DFT results

According to RPA+ on HSE06's orbitals, S migration by the interstitial mechanism in SiC (3C, charge 0) (remark: r2SCAN's barrier changed by +0.32 eV from the smaller supercell to the larger, so it may not be converged in the cell's size; this method missed its lab check) has a migration barrier (in all three dimensions) of 1.38 eV.
At the r²SCAN with HSE06 band edges level, Se on P's site in HgP2 in Pna21 (site 4a at 0.01 0.73 0.15, in the growth that favours it most) shows a formation energy with Fermi level at valence band top (charge +1) of -0.06 eV, a formation energy with Fermi level at valence band top (charge 0) of 1.71 eV and a formation energy with Fermi level at valence band top (charge -1) of 2.76 eV.
At the DFT (r2SCAN) level, a (100)-oriented tetragonal Sc$_{5}$MgCo$_{4}$ surface in P4/mmm (terminated by 5 Sc over MgCo$_{4}$ and, on the other side, terminated by MgCo$_{4}$ over 5 Sc) shows a mean surface energy of 1.86 J/m² and a mean tensile surface stress averaged over directions of 0.9 N/m.
At the DFT (r2SCAN) level, a neutral Si monovacancy (v$_{Si}$) in orthorhombic Nb$_{4}$V$_{2}$Si$_{5}$ in Ibam (site 8j at 0.08 0.57 0, Si-rich) shows a unrelaxed formation energy of 2.68 eV and a change of net moment of 0.0 μB.
According to r²SCAN+rVV10 with HSE06 band edges, interstitial Sb in Ba4TiSb4 in P42/nmc (remark: further charges may be stable) has a zero phonon line (electron capture at charge +1) of 0.55 eV and a relaxation energy (electron capture at charge +1) of 0.29 eV.
At the hybrid DFT (HSE06) level, Hf vacancy in cotunnite HfO2 in Pnma shows a transition level above valence band (-2/-4) of 2.07 eV and a transition level below conduction band (-2/-4) of 2.91 eV.
At the r²SCAN with HSE06 band edges level, O vacancy in Rb2Na3ReO6 in C2/m (site 4i at 0.3 0 0.67) (remark: further charges may be stable) shows a transition level above valence band (+2/+1) of 2.19 eV and a transition level below conduction band (+2/+1) of 1.35 eV.
According to r²SCAN+rVV10, the (210) surface of Cd4TeSe3 in P-43m (ending in half a plane of Se over Cd) has a surface energy of 0.65 J/m2.